According to r2SCAN+rVV10//rev-vdW-DF2, the CH2* + O* → CH* + OH* step on the (10-11) surface of Ru (remark: the same calculation in rev-vdW-DF2 missed its lab check) has an Ea relative to separately adsorbed reactants of 1.13 eV.